Task: estimate the PET-MAD-S 1.6 (machine-learned potential) result for CuAg3Pb2Te6 [P1].
Answer: bulk modulus 40 GPa